grain-boundary diffusion of Zn in the fcc Cu Σ5 (001) twist boundary by DFT-PBEsol (remark: the same calculation in r2SCAN missed its lab check) → activation energy including any defect formation (along [310]) 0.95 eV, activation energy including any defect formation (along [-130]) 0.94 eV, activation energy in the easiest direction minus the bulk's -1.07 eV, activation energy in the easiest direction minus the bulk's, plus the segregation energy -1.20 eV